Task: estimate the DD-r2SCANH result for hexagonal RbAs$_{4}$N$_{3}$O$_{6}$ (space group P6/mmm) (keeping the KAs$_{4}$N$_{3}$O$_{6}$ lattice).
Answer: energy at which optical absorption first reaches 10 per micrometre 6.126 eV, R at 589 nm 8.780 %, index of refraction n for 589 nm light 1.842, optical extinction coefficient at a wavelength of 589 nm 0.000, index of refraction n for 193 nm light 2.436 and optical extinction coefficient at a wavelength of 193 nm 0.619

Task: estimate the PBE+U result for monoclinic Ag$_{2}$FeV$_{3}$O$_{10}$ (space group Pm).
Answer: heat of formation -1.80 eV atom⁻¹

Q: What does PET-OMat-S (machine-learned potential) give for tetragonal Hf$_{5}$Ni$_{3}$ (space group P4/mmm) (remark: without LO-TO splitting)?
A: The ω$_{max}$(Γ) is 152 cm^-1.

Task: estimate the vdW-DF-C09 result for tetragonal ordered Cs$_{0.5}$K$_{1.5}$S (space group P$\bar{4}$m2) (remark: without LO-TO splitting).
Answer: ω$_{max}$(Γ) 193 cm^-1